r2SCAN predicts that orthorhombic Sr2ZnBi2 in No. 72 has an average volume per atom of 33.8 Å3/atom. PBE gives monoclinic CoNiAl in No. 8 an average volume per atom of 11.6 Å3/atom. As measured, Sb (trigonal, R-3m) has a bulk modulus of 40.4 GPa (single crystal, 295 K, Reuss value from single-crystal elastic constants). r²SCAN+D4 predicts that simple cubic Sb has a bulk modulus K of 66 GPa. GFN1-xTB (tight binding) predicts that In3PAs2 in P3m1 has a single-crystal elastic constant C44 of 13.78 GPa, a ν (Hill average) of 0.373, an estimated Vickers hardness (empirical correlation) of 2.407 GPa, a longitudinal acoustic velocity (polycrystalline average) of 3.861 km s⁻¹, a transverse sound velocity vt of the polycrystalline aggregate of 1.737 km s⁻¹ and a Debye temperature ΘD from the average sound velocity of 193.2 K.